Computed values

At the r2SCAN meta-GGA level, a Ga atom (bonded to 5 O; 3.16 Å from the defect) at interstitial H (charge -1; as H on metal; nearest metals Ga at 1.6 Å, Ga at 2.7 Å, Ga at 3.2 Å, Ga at 3.2 Å and Zn at 3.4 Å) in amorphous Ga-Zn mixed oxide with a molar Ga-to-Zn ratio of 5:1 (remark: not checked against measurements; a learned potential made the glass; usually not the lowest form at this charge; includes a lasting rearrangement of the glass; without the cell's charged background, about 0.2 eV higher per unit of positive charge; with the core hole its sign may differ) shows an initial-state Ga 1s core-level binding energy shift relative to the Ga average in the defect-free film of -0.60 eV and a Ga 1s binding energy shift in the initial-state approximation, relative to the same atom without the defect of -0.45 eV.
According to r2SCAN meta-GGA, a Ga atom (bonded to 5 O; 3.90 Å from the defect) at an O vacancy holding one H (charge -1; as H on metal; the missing O was bonded to 3 Ga; nearest metals Ga at 1.6 Å, Ga at 1.9 Å, Ga at 2.1 Å, Ga at 3.2 Å and Ga at 3.4 Å) in amorphous Ga2O3 (remark: not checked against measurements; a learned potential made the glass; metals trap two of the electrons; without the cell's charged background, about 0.2 eV higher per unit of positive charge; with the core hole its sign may differ) has an initial-state Ga 1s core-level binding energy shift relative to the Ga average in the defect-free film of -0.11 eV and a Ga 1s binding energy shift in the initial-state approximation, relative to the same atom without the defect of -0.12 eV.
According to r2SCAN meta-GGA, a Ga atom (bonded to 4 O; to 5 O without the defect; 3.38 Å from the defect) at an O vacancy holding one H (charge -1; as H on metal; the missing O was bonded to 1 In, 1 Ga and 1 Zn; nearest metals Zn at 1.9 Å, Ga at 1.9 Å, In at 2.2 Å, Ga at 3.2 Å and In at 3.7 Å) in amorphous In-Ga-Zn oxide (In:Ga:Zn = 3:2:1) (remark: not checked against measurements; a learned potential made the glass; metals trap two of the electrons, and in HSE06 such forms are almost never as stable as charge +1; without the cell's charged background, about 0.2 eV higher per unit of positive charge; with the core hole its sign may differ) has an initial-state Ga 1s core-level binding energy shift relative to the Ga average in the defect-free film of 0.10 eV and a Ga 1s binding energy shift in the initial-state approximation, relative to the same atom without the defect of 0.03 eV.
At the r2SCAN meta-GGA level, a Ga atom (bonded to 5 O; 3.85 Å from the defect) at interstitial H (charge -1; as H on metal; nearest metals Ga at 1.5 Å, Ga at 3.0 Å, Ga at 3.0 Å, Ga at 3.2 Å and Ga at 3.3 Å) in amorphous In-Ga oxide (In:Ga = 1:5) (remark: not checked against measurements; a learned potential made the glass; usually not the lowest form at this charge; without the cell's charged background, about 0.2 eV higher per unit of positive charge; with the core hole its sign may differ) shows an initial-state Ga 1s core-level binding energy shift relative to the Ga average in the defect-free film of -0.02 eV and a Ga 1s binding energy shift in the initial-state approximation, relative to the same atom without the defect of -0.06 eV.
At the r2SCAN meta-GGA level, a Ga atom (bonded to 4 O; 3.84 Å from the defect) at interstitial H (charge +1; as a hydroxyl; nearest metals Ga at 2.4 Å, Zn at 2.6 Å, Ga at 3.2 Å, Zn at 3.4 Å and Zn at 3.6 Å) in amorphous Ga-Zn mixed oxide with a molar Ga-to-Zn ratio of 1:1 (remark: not checked against measurements; a learned potential made the glass; includes a lasting rearrangement of the glass; without the cell's charged background, about 0.2 eV higher per unit of positive charge; with the core hole its sign may differ) shows an initial-state Ga 1s core-level binding energy shift relative to the Ga average in the defect-free film of -0.19 eV and a Ga 1s binding energy shift in the initial-state approximation, relative to the same atom without the defect of 0.07 eV.
At the r2SCAN meta-GGA level, a Ga atom (bonded to 4 O; 3.18 Å from the defect) at interstitial H (charge -1; as H on metal; nearest metals In at 1.9 Å, In at 2.0 Å, In at 2.3 Å, Ga at 3.2 Å and In at 3.3 Å) in amorphous In-Ga mixed oxide with a molar In-to-Ga ratio of 2:1 (remark: not checked against measurements; a learned potential made the glass; usually not the lowest form at this charge; without the cell's charged background, about 0.2 eV higher per unit of positive charge; with the core hole its sign may differ) shows an initial-state Ga 1s core-level binding energy shift relative to the Ga average in the defect-free film of -0.39 eV and a Ga 1s binding energy shift in the initial-state approximation, relative to the same atom without the defect of -0.27 eV.
According to r2SCAN meta-GGA, a Ga atom (bonded to 4 O; 3.04 Å from the defect) at interstitial H (charge -1; as H on metal; nearest metals Ga at 1.5 Å, Ga at 2.8 Å, Ga at 3.0 Å, Ga at 3.3 Å and In at 3.4 Å) in amorphous In-Ga oxide (In:Ga = 1:2) (remark: not checked against measurements; a learned potential made the glass; usually not the lowest form at this charge; without the cell's charged background, about 0.2 eV higher per unit of positive charge; with the core hole its sign may differ) has an initial-state Ga 1s core-level binding energy shift relative to the Ga average in the defect-free film of -0.20 eV and a Ga 1s binding energy shift in the initial-state approximation, relative to the same atom without the defect of 0.01 eV.
At the r2SCAN meta-GGA level, a Ga atom (bonded to 4 O; to 5 O without the defect; 2.35 Å from the defect) at an O vacancy (charge +2; the missing O was bonded to 1 In and 2 Ga; nearest metals Ga at 2.1 Å, Ga at 2.3 Å, In at 3.2 Å, In at 3.4 Å and Ga at 3.5 Å) in amorphous oxide with a metal composition of In:Ga:Zn = 1:2:1 (remark: not checked against measurements; a learned potential made the glass; the structure isn't a minimum in HSE06; includes a lasting rearrangement of the glass; without the cell's charged background, about 0.2 eV higher per unit of positive charge; with the core hole its sign may differ) shows an initial-state Ga 1s core-level binding energy shift relative to the Ga average in the defect-free film of 0.32 eV and a Ga 1s binding energy shift in the initial-state approximation, relative to the same atom without the defect of 0.39 eV.
At the r2SCAN meta-GGA level, a Ga atom (bonded to 4 O; 3.71 Å from the defect) at an O vacancy (charge 0; the missing O was bonded to 2 Ga and 1 Zn; nearest metals Ga at 1.5 Å, Ga at 1.6 Å, Zn at 1.9 Å, Ga at 3.5 Å and Zn at 3.5 Å) in amorphous In-Ga-Zn oxide (In:Ga:Zn = 1:3:2) (remark: not checked against measurements; a learned potential made the glass; with the core hole its sign may differ) shows an initial-state Ga 1s core-level binding energy shift relative to the Ga average in the defect-free film of 0.20 eV and a Ga 1s binding energy shift in the initial-state approximation, relative to the same atom without the defect of -0.02 eV.
According to r2SCAN meta-GGA, a Ga atom (neighbours O at 1.79, 1.84, 1.88 and 1.89 Å; nearest metal Ga at 2.96 Å; 1.93 Å from the defect) at an O vacancy (charge +2; the missing O was bonded to 1 In and 2 Ga; nearest metals Ga at 1.9 Å, Ga at 2.3 Å, In at 2.5 Å, In at 3.0 Å and Ga at 3.2 Å) in amorphous In-Ga-Zn oxide (In:Ga:Zn = 2:3:1) (remark: not checked against measurements; a learned potential made the glass; without the cell's charged background, about 0.2 eV higher per unit of positive charge; with the core hole its sign may differ) has an initial-state Ga 1s core-level binding energy shift relative to the Ga average in the defect-free film of 0.37 eV and a Ga 1s binding energy shift in the initial-state approximation, relative to the same atom without the defect of 0.59 eV.
At the r2SCAN meta-GGA level, a Ga atom (with a share of the trapped electrons; neighbours O at 1.91, 1.93 and 1.94 Å; nearest metal Zn at 2.37 Å; 4.08 Å from the defect) at an O vacancy holding one H (charge -1; as H on metal; the missing O was bonded to 2 Ga and 2 Zn; nearest metals Ga at 1.6 Å, Ga at 2.1 Å, Zn at 2.4 Å, Zn at 3.3 Å and Zn at 3.4 Å) in amorphous Ga-Zn oxide (Ga:Zn = 2:1) (remark: not checked against measurements; a learned potential made the glass; metals trap two of the electrons; includes a lasting rearrangement of the glass; without the cell's charged background, about 0.2 eV higher per unit of positive charge; with the core hole its sign may differ) shows an initial-state Ga 1s core-level binding energy shift relative to the Ga average in the defect-free film of -0.53 eV and a Ga 1s binding energy shift in the initial-state approximation, relative to the same atom without the defect of -0.83 eV.
According to r2SCAN meta-GGA, a Ga atom (bonded to 5 O; 2.72 Å from the defect) at interstitial H (charge -1; as a hydroxyl; nearest metals Ga at 2.3 Å, Ga at 2.6 Å, In at 2.6 Å, Ga at 2.7 Å and In at 2.7 Å) in amorphous In-Ga oxide (In:Ga = 1:1) (remark: not checked against measurements; a learned potential made the glass; metals trap two of the electrons, and in HSE06 such forms are almost never as stable as charge +1; includes a lasting rearrangement of the glass; without the cell's charged background, about 0.2 eV higher per unit of positive charge; with the core hole its sign may differ) has an initial-state Ga 1s core-level binding energy shift relative to the Ga average in the defect-free film of 0.17 eV and a Ga 1s binding energy shift in the initial-state approximation, relative to the same atom without the defect of 0.19 eV.
According to r2SCAN meta-GGA, a Ga atom (bonded to 5 O; 3.75 Å from the defect) at an O vacancy with one H 2.3 Å away (charge -1; as H on metal; the missing O was bonded to 2 In and 2 Zn; the metals nearest to the vacant site are Zn at 1.6 Å, In at 1.8 Å, Zn at 1.9 Å, In at 2.3 Å and Ga at 3.4 Å) in InGaZnO<sub>4</sub> (amorphous, quench rate = 270 K/ps) (remark: not checked against measurements; a learned potential made the glass; it may ionize in a larger cell; metals trap two of the electrons, and in HSE06 such forms are almost never as stable as charge +1; without the cell's charged background, about 0.2 eV higher per unit of positive charge; with the core hole its sign may differ) has an initial-state Ga 1s core-level binding energy shift relative to the Ga average in the defect-free film of -0.26 eV and a Ga 1s binding energy shift in the initial-state approximation, relative to the same atom without the defect of -0.02 eV.
According to r2SCAN meta-GGA, a Ga atom (bonded to 5 O; to 6 O without the defect; 2.10 Å from the defect) at an O vacancy (charge 0; the missing O was bonded to 3 In and 1 Ga; nearest metals In at 1.8 Å, In at 2.0 Å, Ga at 2.1 Å, In at 2.7 Å and Ga at 3.7 Å) in amorphous In-Ga mixed oxide with a molar In-to-Ga ratio of 3:1 (remark: not checked against measurements; a learned potential made the glass; it may ionize in a larger cell; with the core hole its sign may differ) has an initial-state Ga 1s core-level binding energy shift relative to the Ga average in the defect-free film of 0.21 eV and a Ga 1s binding energy shift in the initial-state approximation, relative to the same atom without the defect of 0.29 eV.
According to r2SCAN meta-GGA, a Ga atom (neighbours O at 1.80, 1.83, 1.84 and 1.88 Å; nearest metal Ga at 3.05 Å) in amorphous Ga-Zn mixed oxide with a molar Ga-to-Zn ratio of 1:2 (undefected host, quenched structure no. 3) (remark: not checked against measurements; a learned potential made the glass) has an initial-state Ga 1s core-level binding energy shift relative to the Ga average in the defect-free film of 0.29 eV.
According to r2SCAN meta-GGA, a Ga atom (bonded to 4 O; 3.77 Å from the defect) at interstitial H (charge -1; as a hydroxyl; nearest metals Zn at 2.4 Å, Ga at 2.4 Å, Ga at 2.4 Å, Ga at 2.5 Å and Ga at 2.7 Å) in amorphous In-Ga-Zn oxide (In:Ga:Zn = 1:4:1) (remark: not checked against measurements; a learned potential made the glass; metals trap two of the electrons, and in HSE06 such forms are almost never as stable as charge +1; includes a lasting rearrangement of the glass; without the cell's charged background, about 0.2 eV higher per unit of positive charge; with the core hole its sign may differ) has an initial-state Ga 1s core-level binding energy shift relative to the Ga average in the defect-free film of -0.09 eV and a Ga 1s binding energy shift in the initial-state approximation, relative to the same atom without the defect of -0.17 eV.
At the r2SCAN meta-GGA level, a Ga atom (bonded to 4 O; 2.73 Å from the defect) at interstitial H (charge +1; as a hydroxyl; nearest metals In at 2.6 Å, In at 2.6 Å, In at 2.6 Å, Ga at 2.7 Å and In at 2.8 Å) in amorphous oxide with a metal composition of In:Ga:Zn = 3:1:1 (remark: not checked against measurements; a learned potential made the glass; includes a lasting rearrangement of the glass; without the cell's charged background, about 0.2 eV higher per unit of positive charge; with the core hole its sign may differ) shows an initial-state Ga 1s core-level binding energy shift relative to the Ga average in the defect-free film of -0.01 eV and a Ga 1s binding energy shift in the initial-state approximation, relative to the same atom without the defect of -0.19 eV.